{"formula": "gas-phase reaction Ca(nacnac)2 → Ca(nacnac) + nacnac", "case": "nacnac: N,N'-dimethyl-2,4-pentanediiminato", "xc": "a collision-limit estimate on ωB97M(2)//PBE0-D3(BJ)", "remark": "not checked against measurements", "log10 of an upper bound on the high-pressure rate constant in s⁻¹ at 200 °C": -25.6, "log10 of an upper bound on the high-pressure rate constant in s⁻¹ at 300 °C": -17.5, "log10 of an upper bound on the high-pressure rate constant in s⁻¹ at 400 °C": -11.8}